When a zinc dopant on a platinum site (ZnPt) (site 1 of 4) in WPt9In2 [P4/mmm] (doped with 11.1% zinc) is calculated with r2SCAN, the density of states within about 0.4 eV of the Fermi level is 0.629 states/eV per atom.
We ran TASK on Cd substituting for Ag (next to 9 Ag and 5 Sc) in Sc2Ag3 [I4/mmm] (1 in 15) and found that its density of states within about 0.4 eV of the Fermi level is 0.542 states/eV per atom.
We ran LDA on La5NiTe2 [Pbam] and found that its density of states within about 0.4 eV of the Fermi level is 1.141 states/eV per atom.
We ran r2SCAN on a neutral vacancy on the aluminum sublattice (VAl) (next to 6 Al, 3 Mo and 3 Nb) in Nb2MoAlC2 [P3m1] (48-atom host supercell) and found that its density of states within about 0.4 eV of the Fermi level is 0.403 states/eV per atom.